{"compound": "gas-phase protolysis Cu(hfac)(cod) + CH3OH → Cu(CH3O)(cod) + Hhfac", "system": "Hhfac: hexafluoroacetylacetone (enol), cod: 1,5-cyclooctadiene, hfac: hexafluoroacetylacetonate", "method": "ωB97X-D3(BJ)", "Cu-O distance (reacting bond in the first reactant) [Å]": 1.99, "Cu-O Mayer bond order (reacting bond in the first reactant)": 0.80, "Hirshfeld charge on the Cu in the first reactant [e]": 0.42, "H-O distance (reacting bond in the second reactant) [Å]": 0.96, "H-O Mayer bond order (reacting bond in the second reactant)": 0.98}